With r2SCAN meta-GGA, we obtain for polar orthorhombic Hf<sub>0.5</sub>Zr<sub>0.5</sub>O<sub>2</sub> (Pca2₁) with N on 6.25% of anion sites, charge-compensated by vacancies on 3.12% of O sites (stress-free, one quasi-random Hf16Zr16O58N4 cell, single domain, axis 1 the long one and 3 along the polarization as counted from fluorite) (remark: not checked against measurements) a C<sub>11</sub> of 349 GPa, a C<sub>22</sub> of 419 GPa, a C<sub>33</sub> of 418 GPa, a C<sub>23</sub> of 139 GPa, a C<sub>13</sub> of 104 GPa and a C<sub>12</sub> of 136 GPa.

With DFT (PBEsol), we obtain for polar orthorhombic (Pca21) ZrO2 with Y on 6.25% of the cation sites and compensating vacancies on 1.56% of the O sites ((001) film at -1% biaxial strain, one quasi-random Zr30Y2O63 cell, single domain, axis 1 the long one and 3 along the polarization as counted from fluorite) (remark: not checked against measurements) a C<sub>11</sub> of 379 GPa, a C<sub>22</sub> of 369 GPa, a C<sub>33</sub> of 375 GPa, a C<sub>23</sub> of 134 GPa, a C<sub>13</sub> of 126 GPa and a C<sub>12</sub> of 168 GPa.

With DFT (PBEsol), we obtain for wurtzite ZnO doped with 8.33% Be on the cation sites ((0001) film at +2% biaxial strain, one quasi-random Zn44Be4O48 cell, single domain) (remark: not checked against measurements) a C<sub>11</sub> of 203 GPa, a C<sub>12</sub> of 111 GPa, a C<sub>13</sub> of 102 GPa, a C<sub>33</sub> of 191 GPa and a C<sub>44</sub> of 44 GPa.

With DFT-LDA, we obtain for Hf<sub>0.5</sub>Zr<sub>0.5</sub>O<sub>2</sub>:Al (Pca2₁, 6.25% cation-site substitution, 1.56% of O sites vacant for charge balance) ((001) film at -1% biaxial strain, one quasi-random Hf15Zr15Al2O63 cell, single domain, axis 1 the long one and 3 along the polarization as counted from fluorite) (remark: not checked against measurements) a C<sub>11</sub> of 403 GPa, a C<sub>22</sub> of 411 GPa, a C<sub>33</sub> of 422 GPa, a C<sub>23</sub> of 150 GPa, a C<sub>13</sub> of 133 GPa and a C<sub>12</sub> of 177 GPa.

With DFT (PBEsol), we obtain for Na and Ga co-doped wurtzite ZnO (4.17% and 4.17% of cation sites, respectively) (stress-free, one quasi-random Zn44Na2Ga2O48 cell, single domain) (remark: not checked against measurements) a C<sub>11</sub> of 195 GPa, a C<sub>12</sub> of 118 GPa, a C<sub>13</sub> of 104 GPa, a C<sub>33</sub> of 204 GPa and a C<sub>44</sub> of 36 GPa.

With DFT-LDA, we obtain for Hf<sub>0.5</sub>Zr<sub>0.5</sub>O<sub>2</sub>:Er (Pca2₁, 6.25% cation-site substitution, 1.56% of O sites vacant for charge balance) ((111) film at +2% biaxial strain, one quasi-random Hf15Zr15Er2O63 cell, single domain, axis 1 the long one and 3 along the polarization as counted from fluorite) (remark: not checked against measurements) a C<sub>11</sub> of 342 GPa, a C<sub>22</sub> of 379 GPa, a C<sub>33</sub> of 375 GPa, a C<sub>23</sub> of 122 GPa, a C<sub>13</sub> of 106 GPa and a C<sub>12</sub> of 133 GPa.

With HSE06 hybrid DFT, we obtain for polar orthorhombic (Pca21) ZrO2 with Gd on 6.25% of the cation sites, Ti on 3.12% of the cation sites and compensating vacancies on 1.56% of the O sites (stress-free, one quasi-random Zr29Gd2TiO63 cell, single domain, axis 1 the long one and 3 along the polarization as counted from fluorite) (remark: not checked against measurements) a C<sub>11</sub> of 266 GPa, a C<sub>22</sub> of 359 GPa, a C<sub>33</sub> of 365 GPa, a C<sub>23</sub> of 106 GPa, a C<sub>13</sub> of 65 GPa and a C<sub>12</sub> of 90 GPa.

Calculations on Be and Zr co-doped wurtzite GaN (16.7% and 16.7% of cation sites, respectively) (stress-free, one quasi-random Ga32Be8Zr8N48 cell, single domain) with DFT (PBEsol) (remark: not checked against measurements) yield a C<sub>11</sub> of 287 GPa, a C<sub>12</sub> of 131 GPa, a C<sub>13</sub> of 117 GPa, a C<sub>33</sub> of 266 GPa and a C<sub>44</sub> of 80 GPa.

Calculations on Zn and Ge co-doped wurtzite GaN (4.17% and 4.17% of cation sites, respectively) (stress-free, one quasi-random Ga44Zn2Ge2N48 cell, single domain) with HSE06 hybrid DFT (remark: not checked against measurements) yield a C<sub>11</sub> of 363 GPa, a C<sub>12</sub> of 132 GPa, a C<sub>13</sub> of 96 GPa, a C<sub>33</sub> of 396 GPa and a C<sub>44</sub> of 99 GPa.

With HSE06 hybrid DFT, we obtain for polar Pca2₁ Hf<sub>0.5</sub>Zr<sub>0.5</sub>O<sub>2</sub> with cation-site fractions of 12.5% Lu and 12.5% Nb (stress-free, one quasi-random Hf12Zr12Lu4Nb4O64 cell, single domain, axis 1 the long one and 3 along the polarization as counted from fluorite) (remark: not checked against measurements) a C<sub>11</sub> of 298 GPa, a C<sub>22</sub> of 382 GPa, a C<sub>33</sub> of 378 GPa, a C<sub>23</sub> of 119 GPa, a C<sub>13</sub> of 79 GPa and a C<sub>12</sub> of 108 GPa.

With r2SCAN+rVV10, we obtain for wurtzite GaN with Sc on 8.33% of the cation sites ((0001) film at +2% biaxial strain, one quasi-random Ga44Sc4N48 cell, single domain) (remark: not checked against measurements) a C<sub>11</sub> of 309 GPa, a C<sub>12</sub> of 112 GPa, a C<sub>13</sub> of 99 GPa, a C<sub>33</sub> of 312 GPa and a C<sub>44</sub> of 95 GPa.

Calculations on wurtzite AlN with Gd on 8.33% of the cation sites ((0001) film at 0% biaxial strain, one quasi-random Al44Gd4N48 cell, single domain) with r2SCAN+rVV10 (remark: not checked against measurements) yield a C<sub>11</sub> of 354 GPa, a C<sub>12</sub> of 140 GPa, a C<sub>13</sub> of 114 GPa, a C<sub>33</sub> of 334 GPa and a C<sub>44</sub> of 107 GPa.

Calculations on wurtzite Al<sub>0.75</sub>Sc<sub>0.25</sub>N doped with 4.17% B on the cation sites (stress-free, one quasi-random Al34Sc12B2N48 cell, single domain) with r2SCAN meta-GGA (remark: not checked against measurements) yield a C<sub>11</sub> of 331 GPa, a C<sub>12</sub> of 148 GPa, a C<sub>13</sub> of 130 GPa, a C<sub>33</sub> of 251 GPa and a C<sub>44</sub> of 107 GPa.

Calculations on o-ZrO<sub>2</sub> (Pca2₁, polar) ((001) film at +1% biaxial strain, single domain, axis 1 the long one and 3 along the polarization as counted from fluorite) with DFT-LDA (remark: not checked against measurements) yield a C<sub>11</sub> of 366 GPa, a C<sub>22</sub> of 385 GPa, a C<sub>33</sub> of 355 GPa, a C<sub>23</sub> of 124 GPa, a C<sub>13</sub> of 114 GPa and a C<sub>12</sub> of 140 GPa.

With r2SCAN+rVV10, we obtain for wurtzite GaN with Mg on 16.7% of the cation sites and Zr on 16.7% of the cation sites (stress-free, one quasi-random Ga32Mg8Zr8N48 cell, single domain) (remark: not checked against measurements) a C<sub>11</sub> of 282 GPa, a C<sub>12</sub> of 133 GPa, a C<sub>13</sub> of 112 GPa, a C<sub>33</sub> of 245 GPa and a C<sub>44</sub> of 77 GPa.

With DFT (PBEsol), we obtain for Pca2₁ ZrO<sub>2</sub> with 6.25% Nb on cation sites and 3.12% N on anion sites (stress-free, one quasi-random Zr30Nb2O62N2 cell, single domain, axis 1 the long one and 3 along the polarization as counted from fluorite) (remark: not checked against measurements) a C<sub>11</sub> of 357 GPa, a C<sub>22</sub> of 374 GPa, a C<sub>33</sub> of 369 GPa, a C<sub>23</sub> of 126 GPa, a C<sub>13</sub> of 109 GPa and a C<sub>12</sub> of 139 GPa.

With HSE06 hybrid DFT, we obtain for polar Pca2₁ HfO<sub>2</sub> with cation-site fractions of 3.12% La and 3.12% Ta (stress-free, one quasi-random Hf30LaTaO64 cell, single domain, axis 1 the long one and 3 along the polarization as counted from fluorite) (remark: not checked against measurements) a C<sub>11</sub> of 351 GPa, a C<sub>22</sub> of 413 GPa, a C<sub>33</sub> of 400 GPa, a C<sub>23</sub> of 133 GPa, a C<sub>13</sub> of 100 GPa and a C<sub>12</sub> of 137 GPa.

Calculations on Mg and Hf co-doped wurtzite AlN (4.17% and 4.17% of cation sites, respectively) (stress-free, one quasi-random Al44Mg2Hf2N48 cell, single domain) with r2SCAN meta-GGA (remark: not checked against measurements) yield a C<sub>11</sub> of 380 GPa, a C<sub>12</sub> of 138 GPa, a C<sub>13</sub> of 111 GPa, a C<sub>33</sub> of 342 GPa and a C<sub>44</sub> of 116 GPa.

With DFT-LDA, we obtain for ZrO<sub>2</sub>, polar orthorhombic Pca21 structure, O sublattice 3.12% vacant with no charge compensation ((111) film at +2% biaxial strain, Zr32O62 cell, single domain, axis 1 the long one and 3 along the polarization as counted from fluorite) (remark: not checked against measurements) a C<sub>11</sub> of 345 GPa, a C<sub>22</sub> of 361 GPa, a C<sub>33</sub> of 333 GPa, a C<sub>23</sub> of 115 GPa, a C<sub>13</sub> of 105 GPa and a C<sub>12</sub> of 136 GPa.

Calculations on polar orthorhombic ZrO<sub>2</sub> (Pca2₁) with N on 3.12% of anion sites, charge-compensated by vacancies on 1.56% of O sites ((111) film at 0% biaxial strain, Zr32O61N2 cell, single domain, axis 1 the long one and 3 along the polarization as counted from fluorite) with DFT-LDA (remark: not checked against measurements) yield a C<sub>11</sub> of 397 GPa, a C<sub>22</sub> of 393 GPa, a C<sub>33</sub> of 388 GPa, a C<sub>23</sub> of 139 GPa, a C<sub>13</sub> of 132 GPa and a C<sub>12</sub> of 165 GPa.

Calculations on polar Pca2₁ HfO<sub>2</sub> with cation-site fractions of 6.25% Y and 6.25% Ta ((001) film at 0% biaxial strain, one quasi-random Hf28Y2Ta2O64 cell, single domain, axis 1 the long one and 3 along the polarization as counted from fluorite) with DFT (PBEsol) (remark: not checked against measurements) yield a C<sub>11</sub> of 379 GPa, a C<sub>22</sub> of 391 GPa, a C<sub>33</sub> of 380 GPa, a C<sub>23</sub> of 130 GPa, a C<sub>13</sub> of 117 GPa and a C<sub>12</sub> of 149 GPa.

With DFT-LDA, we obtain for orthorhombic Pca2_1 Hf<sub>0.5</sub>Zr<sub>0.5</sub>O<sub>2</sub> with Al and Ga on 6.25% and 6.25% of the cation sites and compensating V_O on 3.12% of the O sites (stress-free, one quasi-random Hf14Zr14Al2Ga2O62 cell, single domain, axis 1 the long one and 3 along the polarization as counted from fluorite) (remark: not checked against measurements) a C<sub>11</sub> of 333 GPa, a C<sub>22</sub> of 370 GPa, a C<sub>33</sub> of 366 GPa, a C<sub>23</sub> of 132 GPa, a C<sub>13</sub> of 105 GPa and a C<sub>12</sub> of 136 GPa.

Calculations on orthorhombic Pca2_1 ZrO<sub>2</sub> with Y and Gd on 6.25% and 6.25% of the cation sites and compensating V_O on 3.12% of the O sites (stress-free, one quasi-random Zr28Y2Gd2O62 cell, single domain, axis 1 the long one and 3 along the polarization as counted from fluorite) with r2SCAN+rVV10 (remark: not checked against measurements; a more distorted form of the stress-free polar phase is lower) yield a C<sub>11</sub> of 334 GPa, a C<sub>22</sub> of 363 GPa, a C<sub>33</sub> of 376 GPa, a C<sub>23</sub> of 134 GPa, a C<sub>13</sub> of 119 GPa and a C<sub>12</sub> of 143 GPa.

With DFT (PBEsol), we obtain for wurtzite Al<sub>0.83</sub>Sc<sub>0.17</sub>N doped with 16.7% Ga on the cation sites (stress-free, one quasi-random Al32Sc8Ga8N48 cell, single domain) (remark: not checked against measurements) a C<sub>11</sub> of 323 GPa, a C<sub>12</sub> of 141 GPa, a C<sub>13</sub> of 120 GPa, a C<sub>33</sub> of 275 GPa and a C<sub>44</sub> of 95 GPa.